Calculated properties

Within SCAN, TaAs in #189 is found to have an average volume per atom of 19.5 Å^3/atom.
CaMgCu2P2 in #164 was studied in optPBE-vdW, where its formation enthalpy equals -0.68 eV/atom.
Within LDA, MgFeRh4Al2 in #123 (remark: doubtful: it includes the strain energy of another functional's geometry) is found to have a formation enthalpy of -0.72 eV/atom.
Within TASK, ordered Mg1.5Cd0.5SnO3 in #99 is found to have an electron band mass of 0.40 mₑ.